crystal, symmetry, system, theory, remark, result
trigonal Ge1 I6 Mn2, "P-31m, #162", -, rVV10, not the ground state, polycrystalline shear modulus in the Voigt-Reuss-Hill approximation 10.34 GPa; VRH Young's modulus 26.61 GPa; elastic stiffness c11 46.37 GPa; elastic stiffness c12 15.48 GPa; elastic stiffness c13 10.94 GPa; elastic stiffness c33 27.68 GPa
trigonal As1 Cl1 Te1, "P3m1, #156", -, rVV10, -, m_e* 0.20 m_0
rhombohedral In1 Pt4 Sc3, "R-3m, #166", "neutral missing scandium atom (VSc) (14-fold site), 32-atom simulation cell, with respect to the elemental phases", HSE06, doubtful: it includes the strain energy of another functional's geometry, E_f 3.55 eV
tetragonal Au1 Br4 K2, "P4/mmm, #123", -, WC, -, cell volume per atom 33.7 Å3/atom
monoclinic Al1 As3 B1 Ga1, "Cm, #8", "silicon incorporated on the arsenic sublattice (SiAs) (site 1 of 3), 1 of 18 replaced", HSE06, -, theoretical maximum gap around the Fermi energy 0.898 eV; theoretical E_LUMO − E_HOMO 0.000 eV
monoclinic Cs1 Mg1 Te2 Tl1, "C2/m, #12", -, r2SCAN, -, bulk modulus B 13 GPa
monoclinic VTe2, "C2/m, #12", "2D sheet, layer count 2", r2SCAN+D3(BJ), -, magnetic moment 0.43 μ_B/atom
Zn4O3S, I-42m, -, HSE06, -, "theoretical direct gap E_g,dir 2.335 eV"
orthorhombic Pb5 Se2 Te3, "Immm, #71", -, r2SCAN, -, theoretical band gap 0.82 eV
CaPtCuGa2, I-4m2, "neutral Ga-on-Cu antisite, 25-atom cell", r2SCAN, -, average outward displacement of the defect's nearest neighbors 0.096 Å; largest displacement of a host atom 0.097 Å
monoclinic Co1 P1 Se1, "P2_1/c, #14", "sulfur incorporated on the phosphorus sublattice (SP), 1 of 8 replaced", PET-OMat-S (machine-learned potential), -, ΔE_sub 0.40 eV
monoclinic Ta1 W5, "C2/m, #12", "(110) surface plane, 12.0 Å thick film", PBEsol, -, electron work function 4.17 eV